Computed values

With r2SCAN, we obtain for Ru (hcp) sigma-7 (213̄0)[0001] symmetric tilt boundary containing Ag (one impurity atom per 0.61 nm²) (remark: not checked against measurements; the host has moments that may be an artifact) a FS segregation energy with the solute staying at the site exposed by cleavage, substitutional site in bulk Ru as zero (negative = bound) of -2.00 eV.